DFT results

We ran ωB97M-V//r2SCAN+rVV10 on the reaction NiI* + F* → Ni vacancy + NiFI(g) at a top Ni atom (originally bonded to 5 F) on NiF2 (110) (1.20 nm² surface cell) (remark: not checked against measurements) and found that its E_des(etch product) is 5.33 eV.